Crystal	Case	Method	Remark	Result
V_O–2H complex near the interface of a-HfO2 on a-InGa3Zn2O8	at a depth of 1.0 Å in amorphous HfO2 from interface 1	HISS	one site in one model; a metastable level in HSE06; the passivant doesn't stay bonded at the defect; the same calculation in HSE06 missed its lab check	(+3/+2) charge transition level above the VBM of amorphous InGa3Zn2O8 1.36 eV
an O vacancy with added N near the interface of amorphous Al2O3 on amorphous InGa3Zn2O8	0.8 Å into the amorphous InGa3Zn2O8 from interface 2	r2SCAN meta-GGA	one site in one model; the glass itself may hold the carrier; the same calculation in HSE06 missed its lab check	(+1/-1) charge transition level above the VBM of amorphous InGa3Zn2O8 1.38 eV